- W2MnCoB2 (space group Pmc21): DFT-r2SCAN density 13.33 g/cm³, cohesive energy 6.37 eV/atom, states at Fermi level 0.454 per eV per atom
- cubic CaZrF6 (space group Fm-3m): SCAN density 2.64 g/cm³
- Be2SiON2 (space group No. 119): DFT-r2SCAN density 3.18 g/cm³, energy above competing phases 31 meV/atom, cohesive energy 6.01 eV/atom
- Sr5GeAs2 (space group No. 14), no spin: DFT-r2SCAN density 3.97 g/cm³, cohesive energy 3.38 eV/atom
- MnCrRuO6 (space group P42nm): r2SCAN+U density 5.66 g/cm³, energy above competing phases 3 meV/atom, states at Fermi level 0.19 per eV per atom
- Hf3Sn (space group Pm-3m): DFT-r2SCAN density 12.61 g/cm³, energy above competing phases 23 meV/atom, cohesive energy 5.85 eV/atom, states at Fermi level 0.63 per eV per atom
- Ag2MgO2 (space group No. 14): DFT-r2SCAN density 6.79 g/cm³, energy above competing phases 42 meV/atom, cohesive energy 3.86 eV/atom, states at Fermi level 0.10 per eV per atom
- FeRu2 (space group No. 63): DFT-r2SCAN density 11.02 g/cm³, energy above competing phases 88 meV/atom, cohesive energy 5.66 eV/atom, states at Fermi level 0.81 per eV per atom